Simulation summary

* WO2 (tungsten oxide) (P21): r2SCAN calculated VBM–CBM gap 0.46 eV
* C36 Cl1 F5 Rb6 (Pm), ISPIN = 1: r2SCAN+rVV10 atomic volume 12.5 Å3/atom
* CaScSi (calcium scandium silicide) (I4/mmm): r2SCAN ΔH_f -0.58 eV per atom
* H1 O4 P1 V1 (Cmcm): r2SCAN+U atomic volume 9.0 Å3/atom
* HB3O4 (I212121): DD-r2SCANH calculated VBM–CBM gap 12.13 eV
* CoTcI6 (cobalt technetium iodide) (R3): r2SCAN+U+rVV10 ρ_calc 5.52 g/cm³, signed distance to the hull of all other phases (positive above) -14 meV per atom
* ZnCrO4 (zinc chromium oxide) (I-4): r2SCAN+U ρ_calc 2.66 g/cm³
* PbHgF4 (lead mercury fluoride) (I41/amd): r2SCAN ρ_calc 8.57 g/cm³, atomisation energy per atom 3.22 eV per atom
* BaBe2N2 (I4/mcm): AFQMC on the volume (with the RPA's size correction and r2SCAN's curve) V_AFQMC 13.43 Å3/atom, bulk modulus from auxiliary-field quantum Monte Carlo 93 GPa
* Cr1 Li1 S1 Te1 (I41md): PBE total magnetic moment per atom 0.00 Bohr magnetons per atom
* Sr4As2O (I4/mmm): HSE06 calculated VBM–CBM gap 1.83 eV
* B1 Bi1 K2 S4 (P21/m): HSE06 calculated minimum vertical gap between the valence and conduction bands 2.69 eV
* Ra3Pr2O6 (radium praseodymium oxide) (R3): HSE06 (remark: 4f levels left out) calculated VBM–CBM gap 3.75 eV
* F4 Mg2 Mn1 O1 (Pnnm): r2SCAN+U ΔH_f -3.32 eV per atom
* Na3AgBi2O6 (sodium silver bismuth oxide) (C2): HSE06 calculated VBM–CBM gap 2.30 eV
* Al1 Cl1 S1 (R3m): r2SCAN+rVV10 ρ_calc 2.57 g/cm³, signed distance to the hull of all other phases (positive above) 54 meV per atom, atomisation energy per atom 4.18 eV per atom; vs observed: Al1 Cl1 S1 (orthorhombic): density 1.87 g/cm³
* NiRhO3 (nickel rhodium oxide) (R-3): r2SCAN maximum local magnetic moment 1.28 μB, μ_0M 0.24 T, Fermi-level spin polarization magnitude 100 %, min(E_non-FM) − E_FM 71 meV per magnetic atom
* EuI2 (Pnma): r2SCAN maximum local magnetic moment 6.95 μB, μ_0M 0.64 T, min(E_non-FM) − E_FM 1 meV per magnetic atom
* Li-Ti-Pt-Ga compound LiTiPtGa (F-43m): HSE06 calculated VBM–CBM gap 1.76 eV
* CsBaZn2Sb4 (cesium barium zinc antimonide) (P4mm): r2SCAN+rVV10 ΔH_f -0.54 eV per atom
* ScPt2Ga (Cmcm): r2SCAN total magnetic moment per atom 0.00 Bohr magnetons per atom
* 1T-Sc2CCl2 (P-3m1): r2SCAN total magnetic moment per atom 0.00 Bohr magnetons per atom
* KNaRe2O8 (potassium sodium rhenium oxide) (I-4): r2SCAN total magnetic moment per atom 0.00 Bohr magnetons per atom
* NaCdSb (sodium cadmium antimonide) (Pnma): r2SCAN+rVV10 ΔH_f -0.42 eV per atom